First-principles data

* tricalcium tungstate (space group R-3, No. 148): r2SCAN meta-GGA E$_{form}$ -3.07 eV atom⁻¹ [expt.: Ca3WO6 (P21/c): formation enthalpy -2930.5 kJ/mol (298 K)]
* Ba4 Bi2 O1 (space group I4mm, No. 107): r2SCAN+rVV10 E$_{form}$ -1.73 eV atom⁻¹
* Fe2 Ge1 O5 (space group P-1, No. 2): r2SCAN+U E$_{form}$ -1.75 eV atom⁻¹
* Te2 Zr3 (space group I4/mmm, No. 139): r2SCAN meta-GGA E$_{form}$ -0.84 eV atom⁻¹
* 1T-TaTe2 (space group P-3m1): vdW-DF3-opt2 E$_{form}$ -0.31 eV atom⁻¹
* In1 Na2 O12 P3 Ti1 (space group Cc, No. 9): r2SCAN meta-GGA E$_{form}$ -2.52 eV atom⁻¹
* Cs1 F4 I1 O1 (space group Pnma, No. 62): r2SCAN+rVV10 E$_{form}$ -1.95 eV atom⁻¹
* MnP-type VAs (space group Pnma): DFT (PBEsol) E$_{form}$ -0.56 eV atom⁻¹